{"formula": "La2AsTe", "sg": "No. 160", "case": "Br-on-Te substitution, 1 of 13 replaced", "xc": "DFT (r2SCAN)", "density of states within about 0.4 eV of the Fermi level [states/eV per atom]": 0.505}
{"formula": "NbRuPt2", "sg": "No. 123", "xc": "MACE-MPA-0 (machine-learned potential)", "shear modulus (Hill average) [GPa]": 141.9, "Young's modulus (Hill average) [GPa]": 367.5, "elastic constant C11 [GPa]": 458.5, "elastic constant C12 [GPa]": 235.7, "elastic constant C13 [GPa]": 213.8, "elastic constant C33 [GPa]": 442.8}
{"formula": "Hf8AlGa3S2", "sg": "No. 1", "xc": "DFT (PBEsol)", "volume [Å³ per atom]": 18.5}
{"formula": "ScInCrF6", "sg": "C2", "case": "(100) surface, 11.6 Å film", "xc": "hybrid DFT (HSE06)", "theoretical band gap [eV]": 4.25}
{"formula": "HgMgZn2Te4", "sg": "No. 6", "xc": "DFT (PBEsol)", "density [g/cm³]": 5.857, "mean distance to the nearest neighbour [Å]": 2.664, "lattice constant a [Å]": 6.250, "lattice constant b [Å]": 4.417, "lattice constant c [Å]": 8.893, "β of the conventional cell [°]": 90.07}
{"formula": "Ni2As", "sg": "No. 225", "case": "Pt-on-Ni substitution, 1 of 16 replaced", "xc": "DFT (PBEsol)", "density of states within about 0.4 eV of the Fermi level [states/eV per atom]": 0.792}
{"formula": "rocksalt InP", "sg": "No. 225", "case": "Ag-on-In substitution, Ag doping level: 6.25%", "xc": "SOGGA", "density of states within about 0.4 eV of the Fermi level [states/eV per atom]": 0.470}
{"formula": "Ti2Pt2GaSb", "sg": "I-42d", "xc": "DFT (r2SCAN)", "formation energy [eV per atom]": -0.96}
{"formula": "TiMnCoGe", "sg": "No. 216", "case": "neutral Co on the Ge site, 32-atom supercell, referenced to the pure elements", "xc": "optPBE-vdW", "remark": "doubtful: it includes the strain energy of another functional's geometry", "formation energy [eV]": 1.47}
{"formula": "SrRh2Sn2(100) slab", "sg": "No. 129", "case": "9.0 Å thin film", "xc": "DFT-LDA", "remark": "doubtful: it includes the strain energy of another functional's geometry", "surface energy [J/m²]": 1.17}
{"formula": "CdHgSeTe(11-20) slab", "sg": "No. 160", "case": "4.5 Å thin film", "xc": "DFT (r2SCAN)", "mean distance to the nearest neighbour [Å]": 2.637, "distance between the film's outermost nuclei [Å]": 2.962, "shortest distance between two atoms [Å]": 2.587}
{"formula": "CoPdNi2(11-20) slab", "sg": "No. 156", "case": "6.4 Å thin film", "xc": "hybrid DFT (HSE06)", "remark": "doubtful: it includes the strain energy of another functional's geometry", "surface energy [J/m²]": 1.42}